Relaxed structures from a DFT study of these cases:
- an O vacancy with added 2 F near the interface of SiO2 on relaxed Si0.5Ge0.5(001)
- an O vacancy near the interface of SiO2 on relaxed Si0.5Ge0.5(001)

They can include metastable forms and reference structures, such as a clean host or a free molecule. Learned potentials proposed many of the starting structures, and made any amorphous part.

A periodic cell (F2Ge47H4O71Si89), relaxed in r2SCAN:
213
Lattice="11.1006 0 0 0 11.1006 0 0.0499 0.6202 30.3851" pbc="T T T"
O 10.446 5.531 0.127
O 10.958 0.373 0.323
O 5.372 9.19 0.402
O 3.532 10.965 0.449
Ge 6.641 1.167 0.527
Ge 1.685 7.325 0.48
Si 4.696 4.784 0.706
Si 6.618 6.303 0.735
Si 0.965 1.479 0.817
Si 9.931 10.284 0.802
Si 9.525 4.447 0.912
Si 5.853 8.308 1.704
Si 2.712 0.325 1.829
Ge 5.629 2.936 1.921
Si 2.851 5.745 1.878
Ge 0.107 8.573 1.921
Si 8.235 0.168 2.044
Ge 10.974 3.04 2.119
Si 8.196 5.655 2.322
Ge 4.234 7.189 3.226
Ge 4.127 1.595 3.293
Si 1.458 4.389 3.309
Ge 9.732 7.184 3.346
Si 6.979 9.748 3.295
Si 1.533 9.899 3.3
Ge 9.594 1.574 3.463
Si 6.937 4.174 3.55
Ge 5.534 11.186 4.642
Ge 0.038 0.129 4.694
Si 2.788 2.999 4.708
Ge 0.034 5.726 4.716
Ge 5.511 5.685 4.734
Si 2.858 8.537 4.697
Si 8.37 8.532 4.76
Si 8.324 2.925 4.927
Ge 1.432 1.57 6.09
Si 4.115 4.342 6.139
Ge 1.461 7.133 6.093
Ge 6.994 7.087 6.1
Si 4.161 9.886 6.113
Si 9.727 9.891 6.128
Ge 6.929 1.464 6.155
Si 9.736 4.356 6.153
Ge 0.041 2.977 7.512
Ge 5.544 2.957 7.505
Si 2.766 5.701 7.511
Si 8.346 5.697 7.513
Ge 0.038 8.531 7.509
Ge 5.583 8.528 7.486
Si 2.79 11.248 7.486
Si 8.347 11.214 7.524
Ge 4.13 1.553 8.904
Ge 9.709 1.552 8.884
Si 1.431 4.336 8.907
Si 6.983 4.324 8.884
Ge 4.151 7.114 8.871
Ge 9.701 7.111 8.897
Si 1.442 9.896 8.9
Si 6.983 9.872 8.899
Si 2.79 2.982 10.288
Si 8.359 2.972 10.258
Ge 5.553 5.69 10.261
Ge 11.105 5.675 10.283
Si 2.801 8.518 10.274
Si 8.321 8.517 10.274
Ge 5.577 11.248 10.282
Ge 0.03 11.254 10.296
Si 9.683 9.877 11.632
Ge 1.443 1.595 11.705
Ge 7.001 1.593 11.664
Si 4.146 4.341 11.668
Si 9.701 4.31 11.672
Ge 1.443 7.075 11.659
Ge 6.954 7.108 11.667
Si 4.163 9.881 11.655
Si 8.317 5.671 13.012
Ge 11.071 8.479 12.979
Si 2.841 11.262 13.035
Si 8.365 11.264 13.023
Ge 0.025 3.014 13.118
Ge 5.598 3.042 13.051
Si 2.773 5.647 13.088
Ge 5.523 8.507 13.078
Si 1.388 9.871 14.267
Ge 4.243 1.594 14.43
Ge 9.698 7.008 14.396
Si 6.997 9.896 14.366
Ge 9.689 1.581 14.463
Si 6.957 4.434 14.488
Ge 4.077 7.081 14.488
Si 1.437 4.338 14.58
Si 2.602 8.502 15.743
Si 8.374 8.532 15.68
Ge 0.071 11.223 15.747
Si 8.308 3.025 15.814
Ge 5.695 11.253 15.818
Si 2.81 2.881 15.907
Ge 5.554 5.805 15.945
Ge 11.114 5.748 15.986
Si 10.167 9.423 16.913
Ge 3.726 10.246 16.858
Si 1.984 0.846 16.962
Si 0.776 7.77 17.099
Si 7.139 1.549 17.181
Si 4.29 4.223 17.238
Si 7.011 7.335 17.157
Ge 9.873 4.069 17.319
H 10.942 2.965 17.489
F 7.982 6.29 17.901
O 8.389 0.905 18.057
O 6.437 8.306 18.347
H 3.931 9.849 18.313
Si 5.462 2.55 18.435
O 3.489 5.085 18.425
O 9.769 9.8 18.472
O 1.77 0.734 18.621
O 4.286 1.437 18.732
O 0.887 7.747 18.764
Si 8.902 10.963 19.182
O 1.059 5.273 19.368
Si 2.87 1.522 19.518
O 2.293 3.012 19.525
Si 2.48 4.584 19.592
Si 9.364 4.757 19.574
O 9.902 6.287 19.812
Si 0.379 6.66 19.846
Si 6.568 9.022 19.798
O 7.561 10.293 19.805
O 5.882 3.031 19.93
O 7.863 4.701 20.145
O 9.831 0.63 20.277
O 5.103 9.534 20.301
F 10.174 3.765 20.527
Si 6.537 4.165 20.86
O 7.1 7.952 20.902
O 3.126 1.04 21.023
O 5.511 5.402 20.973
O 2.961 4.94 21.085
O 3.809 7.399 21.121
O 0.782 7.087 21.347
Si 4.13 5.896 21.621
Si 4.291 8.879 21.553
Si 10.388 11.376 21.763
O 3.018 9.745 22.007
O 9.894 9.854 21.975
O 0.888 11.393 22.031
Si 2.49 11.267 22.216
O 6.816 3.481 22.288
Si 6.824 7.952 22.5
O 5.387 8.685 22.754
O 9.701 1.236 22.853
Si 0.538 6.864 22.926
O 6.842 6.448 23.066
O 4.146 5.807 23.232
O 11.039 5.411 23.293
O 7.959 8.732 23.305
Si 9.516 9.085 23.333
O 10.531 7.869 23.49
O 3.03 0.662 23.658
O 1.919 7.097 23.724
Si 6.494 3.05 23.809
O 5.084 2.285 23.93
Si 9.203 1.946 24.208
O 9.704 3.454 24.167
O 7.592 1.966 24.281
Si 3.172 6.352 24.408
Si 10.085 4.955 24.519
Si 7.152 5.909 24.564
O 9.672 9.993 24.62
Si 3.977 1.426 24.733
O 6.541 4.411 24.706
O 8.756 5.855 24.709
O 2.712 5.087 25.282
O 3.944 7.417 25.337
O 3.058 2.49 25.523
O 9.76 1.252 25.561
O 6.526 6.965 25.633
O 4.649 11.528 25.835
O 10.884 5.025 25.915
Si 10.164 10.822 25.87
O 0.669 10.684 26.034
Si 3.137 3.904 26.283
Si 5.194 7.579 26.352
O 5.271 9.142 26.782
O 4.591 4.177 26.931
Si 4.492 10.532 27.119
O 9.473 10.221 27.208
O 2.907 10.269 27.332
Si 1.444 10.908 27.441
O 2.146 3.867 27.531
Si 10.609 5.009 27.497
O 4.962 6.689 27.685
O 1.4 1.379 27.754
O 9.104 5.525 27.822
O 10.806 3.5 28.098
Si 5.148 5.132 28.108
O 0.564 6.042 28.18
Si 1.187 2.862 28.325
O 6.695 4.691 28.262
O 5.012 11.164 28.538
Si 10.145 9.685 28.578
O 0.61 10.145 28.6
O 10.186 8.089 28.754
Si 7.97 5.378 28.963
Si 0.159 7.037 29.396
O 4.397 4.953 29.532
O 7.445 6.782 29.632
H 7.409 2.3 29.672
O 9.318 10.328 29.804
O 1.595 2.862 29.88
O 8.577 4.428 30.147
Si 5.049 11.27 30.179
H 2.766 8.944 30.346

A periodic cell (F2Ge47H4O71Si89), relaxed in r2SCAN:
213
Lattice="11.1006 0 0 0 11.1006 0 0.0499 0.6202 30.3851" pbc="T T T"
O 10.417 5.534 0.113
O 10.933 0.378 0.323
O 5.35 9.187 0.43
O 3.518 10.971 0.449
Ge 6.631 1.168 0.532
Ge 1.662 7.323 0.46
Si 4.678 4.767 0.703
Si 6.596 6.292 0.72
Si 0.946 1.478 0.816
Si 9.913 10.286 0.814
Si 9.505 4.448 0.903
Si 5.848 8.296 1.714
Si 2.699 0.331 1.829
Ge 5.624 2.939 1.929
Si 2.838 5.749 1.864
Ge 0.102 8.578 1.916
Si 8.224 0.179 2.053
Ge 10.963 3.05 2.111
Si 8.182 5.663 2.31
Ge 4.223 7.189 3.221
Ge 4.117 1.603 3.291
Si 1.448 4.401 3.299
Ge 9.722 7.193 3.335
Si 6.972 9.754 3.295
Si 1.527 9.905 3.297
Ge 9.588 1.589 3.462
Si 6.932 4.186 3.549
Ge 5.53 0.098 4.636
Ge 0.038 0.146 4.688
Si 2.785 3.019 4.699
Ge 0.029 5.743 4.705
Ge 5.509 5.7 4.732
Si 2.858 8.55 4.692
Si 8.372 8.551 4.752
Si 8.325 2.945 4.926
Ge 6.926 1.484 6.147
Ge 1.432 1.593 6.081
Si 4.111 4.361 6.133
Si 9.736 4.38 6.147
Ge 6.995 7.113 6.089
Ge 1.457 7.151 6.084
Si 4.161 9.906 6.108
Si 9.727 9.912 6.12
Si 2.796 0.177 7.476
Ge 0.049 3.007 7.503
Ge 5.548 2.984 7.495
Si 2.767 5.726 7.503
Si 8.353 5.734 7.5
Ge 0.042 8.558 7.498
Ge 5.59 8.556 7.477
Si 8.352 11.241 7.514
Ge 4.136 1.585 8.896
Ge 9.714 1.587 8.868
Si 1.436 4.366 8.904
Si 6.986 4.369 8.86
Ge 4.155 7.145 8.856
Ge 9.712 7.142 8.893
Si 1.448 9.927 8.882
Si 6.99 9.902 8.892
Si 8.376 3.035 10.225
Ge 5.556 5.726 10.247
Si 2.801 3.017 10.284
Ge 0.025 5.717 10.285
Si 2.81 8.556 10.254
Si 8.332 8.552 10.267
Ge 0.044 11.293 10.275
Ge 5.591 11.288 10.272
Ge 7.013 1.674 11.618
Si 4.167 9.919 11.634
Si 9.702 9.921 11.61
Ge 1.454 1.627 11.694
Si 4.151 4.387 11.665
Si 9.712 4.355 11.665
Ge 1.475 7.118 11.659
Ge 6.958 7.14 11.652
Si 8.395 0.264 12.951
Ge 5.611 3.093 13.036
Si 8.319 5.71 13.005
Ge 11.097 8.525 12.96
Si 2.856 11.297 13.027
Ge 0.052 3.063 13.103
Si 2.807 5.704 13.112
Ge 5.526 8.546 13.051
Si 6.991 10.023 14.235
Si 1.417 9.9 14.269
Ge 4.256 1.645 14.412
Ge 9.726 1.627 14.442
Ge 9.698 7.073 14.362
Si 6.966 4.466 14.491
Ge 4.135 7.125 14.531
Si 1.452 4.382 14.584
Si 8.399 8.733 15.515
Ge 0.124 11.29 15.735
Si 8.316 3.034 15.791
Si 2.611 8.525 15.768
Ge 5.71 11.29 15.772
Si 2.86 2.944 15.909
Ge 11.083 5.769 15.969
Ge 5.644 5.866 16.012
Ge 3.76 10.283 16.843
Si 10.186 9.497 16.861
Si 2.04 0.902 16.953
Si 7.176 7.507 17.046
Si 0.745 7.777 17.088
Si 7.124 1.573 17.153
Si 4.277 4.314 17.297
Ge 9.769 4.149 17.353
F 8.607 6.835 17.482
H 10.777 3.072 17.787
O 8.33 0.945 18.109
H 4.011 9.926 18.303
Si 5.499 2.626 18.445
O 3.296 5.127 18.386
O 6.619 8.317 18.353
O 9.755 9.852 18.416
O 1.817 0.759 18.608
O 0.806 7.66 18.75
O 4.314 1.547 18.816
F 7.221 5.601 18.835
Si 8.911 10.992 19.19
Si 8.73 5.192 19.293
Si 2.872 1.556 19.548
O 0.878 5.196 19.531
O 2.233 3.021 19.586
Si 2.369 4.604 19.617
O 9.706 6.404 19.783
Si 6.662 8.996 19.824
O 6.208 2.98 19.861
Si 0.213 6.636 19.855
O 7.63 10.282 19.884
O 9.877 0.616 20.29
O 5.175 9.482 20.285
O 8.248 4.423 20.653
O 7.16 7.908 20.935
O 3.107 1.021 21.04
Si 6.702 4.011 20.987
O 5.61 5.212 21.02
O 2.989 4.967 21.054
O 3.984 7.325 21.144
O 0.621 7.123 21.338
Si 4.238 5.8 21.619
Si 4.377 8.838 21.552
Si 10.398 11.336 21.785
O 3.076 9.689 21.966
O 9.859 9.832 22.014
O 0.9 11.294 22.052
Si 2.509 11.195 22.212
O 6.746 3.244 22.384
Si 6.868 7.906 22.534
O 5.464 8.708 22.771
O 9.734 1.23 22.865
Si 0.53 6.869 22.929
O 6.806 6.397 23.094
O 4.198 5.684 23.232
O 10.986 5.436 23.291
O 8.028 8.602 23.373
Si 9.551 9.073 23.397
O 1.977 6.997 23.62
O 10.657 7.945 23.615
O 3.041 0.58 23.662
Si 6.504 2.936 23.935
O 5.093 2.194 24.089
O 9.655 3.46 24.131
Si 9.239 1.928 24.234
O 7.633 1.88 24.408
Si 3.196 6.259 24.367
Si 10.055 4.949 24.519
Si 7.135 5.862 24.593
O 8.74 5.86 24.732
O 9.623 10.043 24.65
Si 3.932 1.333 24.789
O 6.571 4.346 24.751
O 2.718 5.011 25.258
O 3.934 7.35 25.298
O 2.986 2.402 25.541
O 9.891 1.285 25.573
O 6.498 6.903 25.667
O 10.863 4.978 25.911
Si 10.185 10.832 25.9
O 4.574 11.424 25.887
O 0.68 10.603 26.082
Si 3.105 3.829 26.277
Si 5.147 7.504 26.359
O 5.217 9.054 26.831
O 4.56 4.067 26.946
O 9.457 10.268 27.236
Si 4.456 10.449 27.182
O 2.878 10.198 27.45
O 2.099 3.841 27.514
Si 10.581 4.981 27.494
Si 1.425 10.864 27.501
O 4.877 6.595 27.669
O 1.372 1.345 27.77
O 9.073 5.495 27.81
O 10.775 3.478 28.11
Si 5.108 5.049 28.108
O 0.527 6.03 28.166
Si 1.156 2.835 28.326
O 6.668 4.652 28.257
Si 10.103 9.685 28.601
O 5.019 11.121 28.561
O 10.146 8.084 28.734
O 0.568 10.137 28.663
Si 7.939 5.355 28.952
Si 0.126 7.035 29.376
O 4.378 4.883 29.544
O 7.41 6.763 29.61
H 7.392 2.291 29.67
O 9.275 10.31 29.834
O 1.579 2.853 29.876
O 8.553 4.421 30.146
Si 5.039 11.263 30.198
H 2.745 8.939 30.323

A periodic cell (F2Ge47H4O71Si89), relaxed in r2SCAN:
213
Lattice="11.1006 0 0 0 11.1006 0 0.0499 0.6202 30.3851" pbc="T T T"
O 10.415 5.534 0.11
O 10.932 0.379 0.323
O 5.348 9.188 0.43
O 3.517 10.973 0.448
Ge 6.63 1.168 0.531
Ge 1.66 7.323 0.459
Si 4.677 4.767 0.703
Si 6.595 6.293 0.719
Si 0.945 1.478 0.817
Si 9.912 10.287 0.813
Si 9.504 4.449 0.902
Si 5.846 8.297 1.714
Si 2.698 0.331 1.829
Ge 5.623 2.94 1.929
Si 2.836 5.75 1.863
Ge 0.1 8.579 1.915
Si 8.223 0.179 2.052
Ge 10.962 3.051 2.111
Si 8.181 5.664 2.309
Ge 4.222 7.189 3.221
Ge 4.116 1.603 3.291
Si 1.447 4.401 3.299
Ge 9.721 7.194 3.334
Si 6.971 9.754 3.295
Si 1.526 9.905 3.296
Ge 9.587 1.59 3.462
Si 6.931 4.186 3.549
Ge 5.529 0.098 4.636
Ge 0.038 0.147 4.688
Si 2.784 3.019 4.699
Ge 0.029 5.743 4.705
Ge 5.508 5.7 4.731
Si 2.857 8.55 4.692
Si 8.372 8.551 4.752
Si 8.324 2.945 4.925
Ge 6.926 1.484 6.146
Ge 1.431 1.593 6.081
Si 4.111 4.362 6.133
Si 9.735 4.38 6.147
Ge 6.994 7.113 6.089
Ge 1.456 7.151 6.083
Si 4.16 9.906 6.107
Si 9.726 9.912 6.12
Si 2.796 0.177 7.476
Ge 0.048 3.007 7.502
Ge 5.548 2.985 7.495
Si 2.767 5.727 7.503
Si 8.353 5.735 7.5
Ge 0.041 8.558 7.498
Ge 5.59 8.556 7.477
Si 8.351 11.241 7.513
Ge 4.136 1.585 8.896
Ge 9.714 1.587 8.868
Si 1.436 4.366 8.904
Si 6.986 4.369 8.86
Ge 4.154 7.145 8.856
Ge 9.712 7.142 8.893
Si 1.447 9.927 8.882
Si 6.99 9.903 8.891
Si 8.375 3.035 10.225
Ge 5.556 5.726 10.247
Si 2.801 3.018 10.284
Ge 0.025 5.717 10.285
Si 2.81 8.557 10.254
Si 8.332 8.552 10.267
Ge 0.044 11.293 10.275
Ge 5.591 11.288 10.272
Ge 7.013 1.674 11.618
Si 4.167 9.919 11.634
Si 9.701 9.921 11.61
Ge 1.454 1.627 11.694
Si 4.151 4.387 11.665
Si 9.712 4.355 11.665
Ge 1.475 7.119 11.659
Ge 6.958 7.14 11.651
Si 8.395 0.264 12.951
Ge 5.611 3.093 13.036
Si 8.319 5.71 13.005
Ge 11.097 8.525 12.96
Si 2.856 11.297 13.027
Ge 0.052 3.063 13.102
Si 2.807 5.704 13.112
Ge 5.526 8.546 13.051
Si 6.991 10.023 14.235
Si 1.417 9.9 14.269
Ge 4.256 1.645 14.412
Ge 9.726 1.627 14.442
Ge 9.699 7.073 14.362
Si 6.967 4.466 14.491
Ge 4.135 7.125 14.53
Si 1.453 4.381 14.584
Si 8.399 8.732 15.515
Ge 0.125 11.29 15.735
Si 8.316 3.034 15.791
Si 2.611 8.525 15.768
Ge 5.71 11.289 15.772
Si 2.861 2.944 15.909
Ge 11.084 5.769 15.969
Ge 5.645 5.865 16.012
Ge 3.761 10.283 16.843
Si 10.187 9.496 16.861
Si 2.041 0.902 16.953
Si 7.176 7.506 17.046
Si 0.747 7.777 17.088
Si 7.125 1.573 17.153
Si 4.278 4.313 17.297
Ge 9.771 4.148 17.353
F 8.608 6.833 17.479
H 10.779 3.07 17.786
O 8.331 0.943 18.108
H 4.013 9.925 18.303
Si 5.501 2.625 18.446
O 3.297 5.127 18.387
O 6.62 8.314 18.355
O 9.755 9.85 18.416
O 1.819 0.759 18.608
O 0.808 7.66 18.749
O 4.316 1.547 18.818
F 7.224 5.598 18.835
Si 8.911 10.991 19.19
Si 8.732 5.191 19.294
Si 2.873 1.556 19.549
O 0.88 5.195 19.532
O 2.235 3.021 19.587
Si 2.371 4.603 19.618
O 9.708 6.404 19.782
Si 6.663 8.994 19.825
O 6.211 2.98 19.86
Si 0.214 6.636 19.855
O 7.631 10.281 19.884
O 9.877 0.615 20.289
O 5.176 9.48 20.286
O 8.25 4.424 20.655
O 7.162 7.909 20.938
O 3.107 1.02 21.041
Si 6.705 4.011 20.988
O 5.612 5.211 21.022
O 2.991 4.967 21.055
O 3.987 7.325 21.149
O 0.621 7.123 21.338
Si 4.24 5.798 21.622
Si 4.379 8.838 21.555
Si 10.398 11.335 21.784
O 3.078 9.689 21.968
O 9.857 9.832 22.013
O 0.9 11.292 22.052
Si 2.509 11.195 22.213
O 6.747 3.243 22.384
Si 6.869 7.907 22.536
O 5.467 8.71 22.774
O 9.734 1.229 22.863
Si 0.531 6.87 22.929
O 6.805 6.398 23.096
O 4.199 5.679 23.234
O 10.987 5.437 23.291
O 8.031 8.6 23.376
Si 9.552 9.074 23.398
O 1.979 6.996 23.618
O 10.661 7.947 23.616
O 3.04 0.58 23.663
Si 6.504 2.936 23.935
O 5.092 2.195 24.089
O 9.651 3.461 24.126
Si 9.238 1.928 24.232
O 7.632 1.878 24.408
Si 3.197 6.258 24.367
Si 10.055 4.948 24.518
Si 7.136 5.861 24.595
O 9.625 10.046 24.649
O 8.74 5.861 24.732
Si 3.932 1.334 24.789
O 6.573 4.345 24.752
O 2.716 5.013 25.26
O 3.935 7.35 25.297
O 2.985 2.403 25.541
O 9.892 1.288 25.572
O 6.499 6.902 25.67
O 10.861 4.973 25.91
Si 10.186 10.835 25.899
O 4.574 11.425 25.887
O 0.68 10.606 26.081
Si 3.104 3.83 26.277
Si 5.147 7.504 26.359
O 5.217 9.055 26.831
O 4.559 4.068 26.945
O 9.457 10.269 27.234
Si 4.456 10.45 27.181
O 2.878 10.199 27.448
O 2.099 3.842 27.516
Si 10.58 4.98 27.494
Si 1.425 10.865 27.501
O 4.875 6.595 27.67
O 1.373 1.346 27.771
O 9.071 5.494 27.809
O 10.774 3.478 28.112
Si 5.107 5.049 28.108
O 0.526 6.031 28.164
Si 1.156 2.836 28.327
O 6.666 4.652 28.257
Si 10.103 9.687 28.599
O 5.018 11.121 28.561
O 10.145 8.085 28.732
O 0.568 10.137 28.662
Si 7.937 5.355 28.952
Si 0.125 7.035 29.374
O 4.376 4.883 29.544
O 7.409 6.764 29.61
H 7.391 2.291 29.669
O 9.274 10.312 29.833
O 1.58 2.853 29.877
O 8.55 4.421 30.146
Si 5.038 11.264 30.198
H 2.743 8.939 30.323

A periodic cell (F2Ge47H4O71Si89), relaxed in r2SCAN:
213
Lattice="11.1006 0 0 0 11.1006 0 0.0499 0.6202 30.3851" pbc="T T T"
O 10.447 5.547 0.134
O 10.961 0.385 0.332
O 5.375 9.203 0.41
Ge 6.644 1.18 0.535
Ge 1.687 7.338 0.488
O 3.535 10.978 0.458
Si 4.699 4.797 0.714
Si 6.621 6.316 0.743
Si 0.967 1.491 0.825
Si 9.933 10.297 0.811
Si 9.528 4.461 0.919
Si 5.855 8.32 1.712
Si 2.715 0.337 1.838
Ge 5.631 2.949 1.929
Si 2.854 5.758 1.886
Ge 0.109 8.586 1.93
Si 8.237 0.181 2.053
Ge 10.976 3.053 2.127
Si 8.199 5.668 2.33
Ge 4.236 7.202 3.234
Ge 4.129 1.608 3.301
Si 1.46 4.402 3.317
Si 6.981 9.761 3.303
Si 1.534 9.912 3.309
Ge 9.734 7.197 3.355
Ge 9.596 1.587 3.471
Si 6.939 4.186 3.558
Ge 0.04 0.142 4.703
Ge 5.535 0.097 4.65
Si 2.79 3.012 4.716
Ge 0.036 5.739 4.725
Ge 5.513 5.698 4.742
Si 2.86 8.549 4.705
Si 8.372 8.545 4.769
Si 8.326 2.938 4.935
Ge 1.433 1.583 6.098
Si 4.116 4.355 6.147
Ge 1.463 7.146 6.102
Ge 6.995 7.099 6.108
Si 4.162 9.899 6.122
Si 9.728 9.904 6.137
Ge 6.931 1.477 6.164
Si 9.737 4.368 6.161
Si 2.791 0.16 7.495
Ge 0.042 2.989 7.52
Ge 5.545 2.97 7.514
Si 2.768 5.714 7.52
Si 8.347 5.71 7.521
Ge 0.039 8.544 7.518
Ge 5.585 8.54 7.494
Si 8.349 11.227 7.532
Ge 4.131 1.566 8.912
Ge 9.711 1.565 8.893
Si 1.432 4.349 8.915
Si 6.984 4.337 8.892
Ge 4.153 7.127 8.879
Ge 9.702 7.124 8.906
Si 1.444 9.909 8.909
Si 6.984 9.885 8.907
Si 2.791 2.995 10.296
Si 8.36 2.985 10.267
Ge 5.555 5.703 10.27
Ge 11.107 5.688 10.291
Si 2.802 8.531 10.283
Si 8.322 8.53 10.283
Ge 0.032 11.267 10.305
Ge 5.579 11.261 10.29
Si 9.684 9.889 11.64
Ge 1.444 1.608 11.713
Ge 7.002 1.606 11.672
Si 9.702 4.322 11.68
Si 4.148 4.354 11.676
Ge 1.444 7.088 11.667
Ge 6.956 7.121 11.675
Si 4.164 9.893 11.664
Si 8.318 5.683 13.02
Ge 11.073 8.491 12.986
Si 2.842 11.275 13.044
Si 8.366 11.277 13.031
Ge 0.027 3.027 13.127
Ge 5.599 3.054 13.059
Si 2.775 5.66 13.096
Ge 5.525 8.52 13.087
Si 1.39 9.883 14.275
Ge 4.244 1.607 14.439
Ge 9.7 7.021 14.404
Si 6.999 9.909 14.375
Ge 9.69 1.594 14.47
Si 6.958 4.447 14.496
Ge 4.079 7.094 14.497
Si 1.438 4.351 14.588
Si 8.377 8.546 15.688
Si 8.309 3.037 15.822
Si 2.604 8.515 15.751
Ge 0.073 11.237 15.755
Ge 5.697 11.266 15.827
Si 2.811 2.894 15.916
Ge 5.557 5.819 15.954
Ge 11.115 5.761 15.994
Si 10.169 9.437 16.921
Ge 3.728 10.259 16.866
Si 1.986 0.859 16.97
Si 0.778 7.783 17.106
Si 7.141 1.562 17.189
Si 4.292 4.236 17.246
Si 7.015 7.349 17.167
Ge 9.874 4.082 17.326
H 10.944 2.978 17.496
F 7.985 6.305 17.913
O 8.391 0.918 18.067
H 3.933 9.861 18.322
Si 5.463 2.563 18.443
O 3.492 5.1 18.433
O 6.441 8.322 18.355
O 9.77 9.813 18.48
O 1.772 0.748 18.63
O 4.289 1.449 18.739
O 0.889 7.76 18.771
Si 8.904 10.977 19.191
O 1.063 5.286 19.381
Si 2.873 1.535 19.526
O 2.297 3.025 19.533
Si 2.484 4.597 19.601
Si 9.368 4.769 19.582
O 9.905 6.299 19.821
Si 6.572 9.036 19.807
O 7.564 10.307 19.816
O 5.881 3.046 19.938
Si 0.382 6.673 19.855
O 7.867 4.711 20.153
O 9.835 0.644 20.285
O 5.107 9.546 20.311
F 10.178 3.776 20.533
Si 6.539 4.179 20.868
O 7.105 7.965 20.91
O 3.13 1.053 21.031
O 5.516 5.418 20.98
O 2.966 4.952 21.094
O 3.811 7.412 21.133
O 0.783 7.106 21.355
Si 4.135 5.909 21.63
Si 4.296 8.892 21.564
Si 10.392 11.39 21.771
O 3.024 9.758 22.019
O 9.893 9.87 21.985
O 0.893 11.402 22.037
Si 2.495 11.28 22.224
O 6.815 3.494 22.295
Si 6.829 7.963 22.508
O 5.393 8.697 22.764
O 9.712 1.254 22.861
Si 0.544 6.883 22.935
O 6.844 6.458 23.075
O 4.152 5.816 23.241
O 11.04 5.431 23.301
O 7.966 8.738 23.315
Si 9.52 9.101 23.345
O 10.545 7.895 23.507
O 3.033 0.678 23.666
O 1.927 7.11 23.729
Si 6.498 3.063 23.817
O 5.088 2.297 23.941
Si 9.209 1.963 24.215
O 9.706 3.472 24.173
O 7.598 1.979 24.285
Si 3.178 6.364 24.416
Si 10.089 4.972 24.527
Si 7.156 5.922 24.573
O 9.667 10.014 24.629
Si 3.979 1.44 24.742
O 6.548 4.422 24.716
O 8.76 5.873 24.719
O 2.715 5.101 25.292
O 3.948 7.43 25.344
O 3.06 2.503 25.532
O 9.767 1.272 25.57
O 6.529 6.977 25.642
O 4.65 11.541 25.844
O 10.888 5.039 25.922
Si 10.165 10.841 25.879
O 0.671 10.697 26.041
Si 3.14 3.917 26.291
Si 5.197 7.592 26.36
O 5.274 9.155 26.791
O 4.594 4.19 26.939
Si 4.494 10.544 27.128
O 9.475 10.24 27.218
O 2.909 10.28 27.34
Si 1.446 10.921 27.448
O 2.15 3.88 27.54
Si 10.612 5.022 27.505
O 4.964 6.702 27.694
O 1.404 1.392 27.76
O 9.107 5.537 27.83
O 10.809 3.513 28.105
Si 5.151 5.144 28.116
O 0.567 6.054 28.189
Si 1.19 2.874 28.332
O 6.698 4.704 28.27
O 5.013 11.176 28.546
Si 10.147 9.7 28.586
O 0.612 10.159 28.608
O 10.189 8.103 28.759
Si 7.973 5.391 28.971
Si 0.162 7.051 29.403
O 4.401 4.965 29.541
O 7.448 6.795 29.64
H 7.412 2.313 29.681
O 9.321 10.34 29.813
O 1.597 2.874 29.887
O 8.579 4.441 30.155
Si 5.051 11.283 30.187
H 2.768 8.958 30.356
